Simulation summary

CsAc2Te3 in P-3m1, #164 / DFT (r2SCAN) / formation energy -1.78 eV/atom
ScSeS in Immm, (001) surface / DFT-PBE (remark: perhaps lowered by a distortion) / surface energy 0.37 J/m2
CsBaAs in F-43m, #216 / r2SCAN+rVV10 / bulk modulus 21 GPa / shear modulus 5 GPa / Young's modulus 14 GPa
Li2SnSe3 in Cc, #9 / r2SCAN+rVV10 / formation energy -0.95 eV/atom
NaTl2YCl6 in I4/m, #87 / r2SCAN+rVV10 / density 4.36 g/cm³ / energy above competing phases 19 meV/atom / cohesive energy 3.81 eV/atom
V2Au6AlC in P2/m / DFT (r2SCAN) / net magnetic moment 0.00 μB/atom
WSe2:Nb (N_Nb = 10^20.55 cm⁻³, T_growth = 900 °C, anion share = 0.5) / VASP (PBEsol with hybrid band edges) (remark: an upper limit) / log10 of the compensating charge per cm³ 12
Zr6Au2O in I4/mmm, #139 / DFT-PBE / net magnetic moment 0.00 μB/atom